{"formula": "ReNClF4", "sg": "P-1", "xc": "r²SCAN+rVV10", "energy of formation [eV/atom]": -1.71}
{"formula": "RbCuPd2S4", "sg": "C2/m", "xc": "r2SCAN meta-GGA", "density [g/cm³]": 4.04, "energy above competing phases [meV/atom]": 49, "cohesive energy [eV/atom]": 3.66}
{"formula": "KBa2GdO4", "sg": "P-421c", "xc": "r²SCAN+rVV10", "energy of formation [eV/atom]": -2.75}
{"formula": "Lu3PtAg2Al3", "sg": "P-62m", "xc": "r2SCAN meta-GGA", "density [g/cm³]": 9.48, "energy above competing phases [meV/atom]": 24, "cohesive energy [eV/atom]": 4.59, "states at Fermi level [per eV per atom]": 0.54}